Ba₂ZrTe₄ in P2₁/m; r2SCAN+rVV10; occupied Te 5p band center relative to the valence band maximum: -1.60 eV
HgUI₄ in C2/c; r2SCAN+rVV10; occupied I 5p band center relative to the valence band maximum: -2.78 eV
NaTlTcBr₆ in P3̄1c; r2SCAN+rVV10; occupied Br 4p band center relative to the valence band maximum: -2.15 eV
Zn2Sn2As3P in C2; r2SCAN+rVV10; occupied As 4s band center relative to the valence band maximum: -10.93 eV; number of electrons in occupied 4p states per As atom: 4.0; occupied As 4p band center relative to the valence band maximum: -2.88 eV; number of electrons in occupied 3p states per P atom: 4.1; occupied P 3p band center relative to the valence band maximum: -3.19 eV
NbTeS4 in P-1; r2SCAN+rVV10; occupied S 3p band center relative to the valence band maximum: -3.67 eV
BaLaCuTeSe₂ in Cmcm; r2SCAN+rVV10; occupied Se 4p band center relative to the valence band maximum: -2.34 eV
CeBr2Cl in P21/m; r2SCAN+U; occupied Cl 3p band center relative to the valence band maximum: -2.92 eV
defect chalcopyrite CdGa₂S₄; r²SCAN; occupied S 3p band center relative to the valence band maximum: -1.95 eV
K₂NpSnS₄ in P2/m; r2SCAN+rVV10; occupied Sn 5s band center relative to the valence band maximum: -5.11 eV; number of electrons in occupied 5p states per Sn atom: 1.6; number of electrons in occupied 3p states per S atom: 4.7; occupied S 3p band center relative to the valence band maximum: -2.74 eV
PbMnBr₆ in P3̄1m; r2SCAN+U+rVV10; occupied Br 4p band center relative to the valence band maximum: -1.96 eV
Cs₂AgTaS₄ in Fddd; r2SCAN+rVV10; occupied S 3p band center relative to the valence band maximum: -1.98 eV
KYCuBr₆ in C2; r2SCAN+U+rVV10; occupied Br 4p band center relative to the valence band maximum: -1.40 eV
Ba2SiSe2S2 in P21/m; r2SCAN+rVV10; occupied S 3p band center relative to the valence band maximum: -1.91 eV
Cs2PaI5Cl in I4mm; r2SCAN+rVV10; occupied I 5p band center relative to the valence band maximum: -2.75 eV; number of electrons in occupied 3p states per Cl atom: 5.4; occupied Cl 3p band center relative to the valence band maximum: -4.11 eV
Ba5Sb8S17 in C2/c; r2SCAN+rVV10; occupied S 3p band center relative to the valence band maximum: -2.11 eV
Tl2YAcS4 in P2/m; r2SCAN+rVV10; occupied Ac 5f band center relative to the valence band maximum: -3.19 eV; number of electrons in occupied 3p states per S atom: 4.7; occupied S 3p band center relative to the valence band maximum: -2.26 eV